Simulation summary

hybrid DFT (HSE06) gives Ag at the Zn position adjacent to In at the Zn position in zincite (zinc oxide) (charge +1, spin 1/2, about C1 symmetry, nucleus: Zn with 4 O at 1.96 to 1.99 Å, 3.06 Å from the atom with the most spin) a zinc-67 nuclear quadrupole coupling constant (NQCC) of 7.18 MHz, an EFG asymmetry parameter η of 0.89, an atomic spin population (Voronoi partitioning) of 0.004 electrons, a l = 0 projected spin population in the atom's PAW sphere of -0.001 electrons, a PAW-sphere p spin population of the atom of -0.001 electrons and a d contribution to the site's PAW-sphere spin magnetisation of 0.005 electrons.
hybrid DFT (HSE06) predicts that N at the O position adjacent to Zn at the Al position in alpha-alumina in R-3c (charge -1, spin 1/2, about C1 symmetry, nucleus: Zn with 5 O at 1.94 to 2.19 Å and 1 N at 2.20 Å, part of the defect, 2.2 Å from the atom with the most spin) has a zinc-67 nuclear quadrupole coupling constant (NQCC) of 14.2 MHz, an EFG asymmetry parameter η of 0.16, an atomic spin population (Voronoi partitioning) of 0.042 electrons, a l = 0 projected spin population in the atom's PAW sphere of 0.001 electrons, a PAW-sphere p spin population of the atom of 0.007 electrons and a d contribution to the site's PAW-sphere spin magnetisation of 0.031 electrons.